First-principles data

At the DFT (r2SCAN) level, BaIrGe(001) surface (space group P213, #198) (t_film = 6.7 Å) shows a surface energy per unit area of 0.81 J/m2.